## scandium gallium nitride (ScGaN2) [R-3m], +1% biaxial strain in the (0001) plane
DFT-LDA results
energy relative to the unstrained cell: 3.345 meV/atom
mean in-plane stress, positive in tension: 5.200 GPa

## MgZnO2 [R-3m], +1.5% uniaxial strain along [0001]
GGA-PBE results
energy relative to the unstrained cell: 1.716 meV/atom
uniaxial stress, positive in tension: 3.959 GPa

## tetragonal lanthanum oxychloride [P4/nmm], +4.5% biaxial strain in the (100) plane
PET-OMAD-S (machine-learned potential) results
energy relative to the unstrained cell: 11.26 meV/atom
mean in-plane stress, positive in tension: 0.072 GPa

## barium tin titanium oxide (Ba2SnTiO6) [P4mm], +1.5% shear strain between [001] and [100]
rigid-ion Morse (force field) results
remark: doubtful
energy relative to the unstrained cell: 1.053 meV/atom
shear stress: 1.677 GPa

## scandium bismuth iron oxide (ScBi2FeO6) [R3], +6.75% shear strain between [11-20] and [0001]
PET-OMat-S (machine-learned potential) results
remark: not the ground state
energy relative to the unstrained cell: 8.526 meV/atom
shear stress: 2.965 GPa

## In2Ga3P2As3 [Cm], +1.5% biaxial strain in the (010) plane, other dimensions held
GGA-PBEsol results
energy relative to the unstrained cell: 5.069 meV/atom
mean in-plane stress, positive in tension: 2.325 GPa

## GeSSe [Cc], -2% uniaxial strain along [001]
GGA-PBEsol results
energy relative to the unstrained cell: 1.206 meV/atom
uniaxial stress, positive in tension: -0.746 GPa

## intermetallic Hf5CuSn3 [P63/mcm], -1% biaxial strain in the (0001) plane
GGA-PBE results
remark: doubtful: it includes the strain energy of another functional's geometry
energy relative to the unstrained cell: 15.07 meV/atom

## lanthanum manganese iron oxide (La2MnFeO6) [R-3], +2% uniaxial strain along [0001], other dimensions held
PET-OMat-S (machine-learned potential) results
remark: not the ground state
energy relative to the unstrained cell: 3.526 meV/atom
uniaxial stress, positive in tension: 4.498 GPa

## strontium platinum arsenide (SrPtAs) [P63/mmc], -3.6% uniaxial strain along [1-100]
PET-OMat-S (machine-learned potential) results
energy relative to the unstrained cell: 7.015 meV/atom
uniaxial stress, positive in tension: -2.674 GPa

## 2H-aluminum phosphide, +3% uniaxial strain along [1-100]
GGA-PBEsol results
energy relative to the unstrained cell: 6.930 meV/atom
uniaxial stress, positive in tension: 3.592 GPa

## B1 lead sulfide, +3.6% shear strain between [001] and [110]
r²SCAN+SOC results
energy relative to the unstrained cell: 2.032 meV/atom
shear stress: 0.647 GPa

## Ga2NP [P3m1], +1.5% biaxial strain in the (0001) plane
r²SCAN+rVV10 results
remark: doubtful: it includes the strain energy of another functional's geometry
energy relative to the unstrained cell: 14.72 meV/atom

## barium strontium tin oxide (BaSr2Sn3O9) [P4/mmm], +0.8% biaxial strain in the (001) plane
rigid-ion Morse (force field) results
energy relative to the unstrained cell: 1.656 meV/atom
mean in-plane stress, positive in tension: 2.390 GPa

## intermetallic CoAgCu6 [P4/mmm], -3% biaxial strain in the (001) plane
SevenNet-0 (machine-learned potential) results
energy relative to the unstrained cell: 8.380 meV/atom
mean in-plane stress, positive in tension: -3.889 GPa

## gallium aluminum tin oxide (Ga2Al2SnO8) [C2/m], +2% biaxial strain in the (001) plane, other dimensions held
SevenNet-0 (machine-learned potential) results
energy relative to the unstrained cell: 9.879 meV/atom
mean in-plane stress, positive in tension: 6.774 GPa

## hafnium oxide [P42/nmc], +1% uniaxial strain along [001]
PET-OMAD-S (machine-learned potential) results
energy relative to the unstrained cell: 0.964 meV/atom
uniaxial stress, positive in tension: 2.714 GPa

## 14H-SiC [P3m1], +1.6% biaxial strain in the (0001) plane, other dimensions held
Tersoff (force field) results
energy relative to the unstrained cell: 9.605 meV/atom
mean in-plane stress, positive in tension: 9.204 GPa

## YCuOS [Pmm2], +1.6% biaxial strain in the (001) plane
r2SCAN meta-GGA results
energy relative to the unstrained cell: 5.150 meV/atom
mean in-plane stress, positive in tension: 3.129 GPa

## CZTS [I-4], +2.25% shear strain between [100] and [001]
GGA-PBE results
energy relative to the unstrained cell: 1.332 meV/atom
shear stress: 0.935 GPa

## TiW3C2N2 [P3m1], +1.6% uniaxial strain along [1-100]
PET-OMAD-S (machine-learned potential) results
energy relative to the unstrained cell: 3.896 meV/atom
uniaxial stress, positive in tension: 7.660 GPa

## KLiTa2O6 [R3], +2% uniaxial strain along [0001]
GGA-PBEsol results
energy relative to the unstrained cell: 2.852 meV/atom
uniaxial stress, positive in tension: 3.980 GPa

## hafnium aluminum nitride (Hf3AlN) [Cmcm], +2.25% biaxial strain in the (001) plane
PET-OMat-S (machine-learned potential) results
energy relative to the unstrained cell: 14.12 meV/atom
mean in-plane stress, positive in tension: 5.578 GPa

## WMoS2Se2 [P-6m2], +1.2% biaxial strain in the (0001) plane
GFN1-xTB (tight binding) results
remark: doubtful: it relaxed to a cell whose proportions differ from the given one's by over 8%
energy relative to the unstrained cell: 3.087 meV/atom
mean in-plane stress, positive in tension: 2.240 GPa